Within ωB97M-V/SMD//B3LYP-D4 with 12 explicit outer waters, aqueous-phase [CrO2Cl2(H2O)2] (geometry: octahedral, multiplicity: 1) is found to have a net intrinsic atomic orbital charge of the outer-sphere water molecules of 0.16 e.
[Co(C3H4N2)(OH)(H2O)4]⁺(aq) (octahedral, quartet, ligand bound by 1 ring N, protonated at ring N; ligand, in any protonation state: imidazole) was studied in ωB97M-V/SMD//B3LYP-D4 with 12 explicit outer waters, where its net intrinsic atomic orbital charge of the outer-sphere water molecules equals 0.21 e.
aqueous-phase [Cu(C2H6O7P2)(H2O)3] (square pyramidal, doublet, ligand bound by 2 phosphoryl O, protonated at alcohol O and phosphoryl O ×2; ligand, in any protonation state: 1-hydroxyethane-1,1-diphosphonate) was studied in ωB97M-V/SMD//B3LYP-D4 with 12 explicit outer waters, where its net intrinsic atomic orbital charge of the outer-sphere water molecules equals 0.12 e.
Within ωB97M-V/SMD//B3LYP-D4 with 12 explicit outer waters, [NbO(O2)2(OH)]2- in aqueous media (roughly pentagonal pyramidal, singlet, ligand bound by 4 O; ligand, in any protonation state: peroxide) is found to have a net intrinsic atomic orbital charge of the outer-sphere water molecules of -0.57 e.
aqueous-phase [Cu(C2H3O2)(H2O)] (linear, singlet, ligand bound by 1 carboxyl O; ligand, in any protonation state: acetate) was studied in ωB97M-V/SMD//B3LYP-D4 with 12 explicit outer waters, where its net intrinsic atomic orbital charge of the outer-sphere water molecules equals -0.03 e.
aqueous-phase [Mg(HPO4)(H2O)5] (octahedral, singlet, ligand bound by 1 phosphoryl O, protonated at phosphoryl O; ligand, in any protonation state: phosphate) was studied in ωB97M-V/SMD//B3LYP-D4 with 12 explicit outer waters, where its net intrinsic atomic orbital charge of the outer-sphere water molecules equals 0.06 e.
Within ωB97M-V/SMD//B3LYP-D4 with 12 explicit outer waters, the [Bi(NH3)2(H2O)6]³⁺ complex in water (dodecahedral, S = 0) is found to have a net intrinsic atomic orbital charge of the outer-sphere water molecules of 0.67 e.
aqueous-phase [Ag(NH3)(OH)] (linear singlet complex) was studied in ωB97M-V/SMD//B3LYP-D4 with 12 explicit outer waters, where its net intrinsic atomic orbital charge of the outer-sphere water molecules equals -0.21 e.